Computed values

The (100) surface of MgY2Ga2 (P4/mbm) (14.6 Å film) was studied in HSE06, where its work function equals 3.24 eV.
A nanosheet of RuInI6 (C2) (layer count 2) was studied in PBEsol+DMFT, where its largest lasting moment of a d shell in the paramagnet equals 0.868 μB and its largest instantaneous moment of a d shell equals 1.523 μB.